cubic AlMo3 (space group #223), (210) surface plane, outer planes as cut: Mo/Al/Mo/AlMo4 at depths of 0.0/0.6/1.1/1.7 Å by r2SCAN+rVV10//rev-vdW-DF2 (remark: not checked against measurements) → E_surf (at mid-range chemical potentials) 3.31 J m⁻²